First-principles data

4H-SiC, Ir<sub>Si</sub> center, 4H polytype, charge -1, spin 1, on the hexagonal site of Si, about Cs symmetry, nucleus: Si with 4 C at 1.84 to 1.89 Å, 3.12 Å from the atom with the most spin
functional: hybrid DFT (HSE06)
remark: the ground state is unsure
spin-up minus spin-down electron count in the atom's Voronoi cell: 0.024 electrons
s-projected spin magnetization within the atom's PAW sphere: 0.003 electrons
net p-electron spin within the atom's projector augmented-wave sphere: 0.005 electrons
d-orbital spin population in the atom's PAW sphere: 0.006 electrons